Computed values

crystal, case, method, remark, ¹⁷O C_Q [MHz]
low-density a-InGaZnO₄ (ρ = 5.53 g/cm³), "O atom (bonded to 1 In, 2 Ga and 1 Zn; 3.44 Å from the defect) at interstitial H (charge -1; as a hydroxyl; nearest metals In at 2.5 Å, Ga at 2.6 Å, In at 2.8 Å, In at 2.8 Å and Zn at 2.9 Å)", HSE06 on r2SCAN geometries, "such values missed their lab check; a learned potential made the glass; it may ionize in a larger cell; metals trap two of the electrons, and in HSE06 such forms are almost never as stable as charge +1", 3.77